First-principles data

We ran PBEsol on Si$_2$CGe (P$\bar{4}$m2) and found that its cell parameter a is 3.412 angstrom, its cell length c is 5.114 angstrom, its calculated density is 3.926 g cm⁻³ and its avg. NN distance r$_{NN}$ is 2.058 angstrom.

When an isolated sheet of Ti$_2$S$_3$Se (+1% uniaxial strain along the shortest lattice vector) is calculated with LDA, the cell parameter a is 3.322 angstrom, the lattice parameter b is 5.680 angstrom, the avg. NN distance r$_{NN}$ is 2.383 angstrom, the thickness t measured between outermost atomic centres is 3.113 angstrom, the shortest center-to-vertex distance in the Ti coordination polyhedron is 2.334 angstrom and the maximum distance from Ti to its first-shell neighbors is 2.583 angstrom.

We ran PBE on an isolated sheet of Hf$_2$PtS$_5$Se and found that its cell parameter a is 3.647 angstrom, its lattice parameter b is 18.25 angstrom, its avg. NN distance r$_{NN}$ is 2.487 angstrom, its thickness t measured between outermost atomic centres is 3.215 angstrom, its shortest center-to-vertex distance in the Pt coordination polyhedron is 2.424 angstrom and its maximum distance from Pt to its first-shell neighbors is 2.555 angstrom.

When Pt$_3$Pb$_2$TeS (R3m) (biaxially strained by -0.75% in the (0001) plane) is calculated with PBE, the cell parameter a is 6.262 angstrom, the cell length c is 14.62 angstrom, the calculated density is 11.63 g cm⁻³, the avg. NN distance r$_{NN}$ is 2.569 angstrom, the shortest center-to-vertex distance in the Te coordination polyhedron is 2.605 angstrom and the maximum distance from Te to its first-shell neighbors is 2.605 angstrom.

When NbMoN$_2$ (P$\bar{3}$m1) (-3% uniaxial deformation along [0001]) is calculated with PBE, the cell parameter a is 2.914 angstrom, the cell length c is 5.582 angstrom, the calculated density is 8.772 g cm⁻³, the avg. NN distance r$_{NN}$ is 2.179 angstrom, the shortest center-to-vertex distance in the Nb coordination polyhedron is 2.199 angstrom and the maximum distance from Nb to its first-shell neighbors is 2.199 angstrom.

When In$_6$PAs$_5$ (P3m1) (biaxially strained by +1.2% in the (0001) plane) is calculated with r2SCAN, the cell parameter a is 4.347 angstrom, the cell length c is 20.89 angstrom, the calculated density is 5.316 g cm⁻³, the avg. NN distance r$_{NN}$ is 2.630 angstrom, the shortest center-to-vertex distance in the P coordination polyhedron is 2.565 angstrom and the maximum distance from P to its first-shell neighbors is 2.625 angstrom.

We ran PBEsol on TiNiCu$_2$Al$_8$ (P422) and found that its cell parameter a is 6.053 angstrom, its cell length c is 4.944 angstrom, its calculated density is 4.120 g cm⁻³, its avg. NN distance r$_{NN}$ is 2.509 angstrom, its shortest center-to-vertex distance in the Cu coordination polyhedron is 2.472 angstrom and its maximum distance from Cu to its first-shell neighbors is 2.614 angstrom.

We ran PBEsol on Ca2TiPbO6 (P4/mmm) and found that its cell parameter a is 4.036 angstrom, its cell length c is 8.040 angstrom, its calculated density is 5.468 g cm⁻³ and its avg. NN distance r$_{NN}$ is 2.111 angstrom.